Computed values

formula & space group & theory & transverse sound velocity v$_{t}$ of the polycrystalline aggregate [km/s] & Θ$_{D}$ (elastic) [K] \\
\hline
VSn2 & P6222 & DFT-PBEsol & 2.754 & 340.8 \\
monoclinic Cd$_{3}$ZnMg$_{4}$Te$_{8}$ & C2, monoclinic & PET-OMat-S+D3(BJ) (machine-learned potential) & 1.612 & 168.4 \\
monoclinic ZnCd$_{4}$Se$_{3}$S$_{2}$ & C2, monoclinic & Stillinger-Weber (force field) & 2.559 & 287.8 \\
Pb3TeSeBr2 & P-1 & PET-MAD-S 1.6 (machine-learned potential) & 1.143 & 113.3 \\
monoclinic GaHg$_{2}$AgSe$_{3}$S & Cm, monoclinic & PET-OMat-S (machine-learned potential) & 1.574 & 175.0 \\
orthorhombic Al$_{4}$AgCuCo$_{2}$ & C222, orthorhombic & DFT-r2SCAN & 3.573 & 504.9 \\
tetragonal MgLiLa$_{3}$Sr & I4/mmm, tetragonal & PET-OMat-S (machine-learned potential) & 1.718 & 173.3 \\
Cs3Rb2AuBiSb & R3m & PET-OMAD-S (machine-learned potential) & 1.123 & 107.2 \\
BaMg6AgAu3 & Amm2 & PET-OMAD-S (machine-learned potential) & 1.803 & 216.2 \\
orthorhombic Cu$_{2}$Ba$_{4}$O$_{4}$IClBr$_{2}$ & Amm2, orthorhombic & MACE-MPA-0 (machine-learned potential) & 1.821 & 205.9 \\
ZrTi2Pt2NiGe3 & Cm & MACE-MPA-0 (machine-learned potential) & 2.573 & 329.0 \\
Pu2ZnGa3 & R-3m & PET-OMat-S (machine-learned potential) & 1.805 & 223.1 \\
Ta5VRhNi & Pmm2 & PET-OMat-S (machine-learned potential) & 2.461 & 323.5 \\
tetragonal NiCoSrP$_{2}$ & I$\bar{4}$m2, tetragonal & DFT-PBEsol & 2.741 & 361.1 \\
tetragonal Co$_{4}$Ir & I4/mmm, tetragonal & DFT-PBEsol & 3.264 & 482.9 \\
monoclinic Zn$_{2}$BeMgTe$_{4}$ & Pm, monoclinic & DFT-r2SCAN & 2.191 & 239.2 \\
FePtPd6Ni8 & Cmmm & SevenNet-l3i5 (machine-learned potential) & 2.304 & 327.7 \\
monoclinic Cu$_{3}$CaSi$_{2}$Ge$_{2}$O$_{12}$ & C2/m, monoclinic & DFT-HSE06 & 5.263 & 840.2 \\
monoclinic Pt$_{4}$SrBa$_{3}$Te$_{4}$ & C2/m, monoclinic & DFT-PBEsol & 1.753 & 193.4 \\
orthorhombic MnCrTa$_{4}$ & Amm2, orthorhombic & PET-OMat-S (machine-learned potential) & 2.060 & 275.0 \\
orthorhombic Ni$_{3}$CuIr$_{4}$ & Fmm2, orthorhombic & PET-OMat-S (machine-learned potential) & 2.424 & 344.3 \\
orthorhombic Al$_{3}$Co$_{7}$Fe$_{2}$ & Immm, orthorhombic & EAM (force field) & 3.015 & 438.9 \\
monoclinic Cd$_{3}$LiCsO$_{4}$ & Cm, monoclinic & DFT-PBEsol & 2.047 & 273.1 \\
Zn5TeS2Se2 & P1 & Stillinger-Weber (force field) & 2.633 & 309.1 \\